| crystal | space group | case | theory | remark | defect-induced change in the 2p binding energy of one phosphorus atom 1.1 Å from the center of the defect (initial-state model, relative to the perfect crystal) [eV] | defect-induced change in the 2p binding energy of one phosphorus atom 2.1 Å from the center of the defect (initial-state model, relative to the perfect crystal) [eV] | initial-state P 2p core-level shift (CLS) in binding energy vs. pristine bulk, mean over 2 atoms 3.0 Å from the defect centre [eV] | initial-state P 2p core-level shift (CLS) in binding energy vs. pristine bulk, mean over 2 atoms 3.1 Å from the defect centre [eV] | initial-state In 3d core-level shift (CLS) in binding energy vs. pristine bulk, mean over 2 atoms 3.4 Å from the defect centre [eV] | initial-state In 3d core-level shift (CLS) in binding energy vs. pristine bulk, mean over 2 atoms 3.5 Å from the defect centre [eV] |
|---|---|---|---|---|---|---|---|---|---|---|
| zinc-blende InP | F-43m | P on In's site next to a vacancy of In, charge -1 | r2SCAN | such values missed their lab check, which had only other elements; one k-point can split like atoms by about 0.3 eV | 0.18 | 2.72 | -0.77 | 0.62 | -0.02 | -0.16 |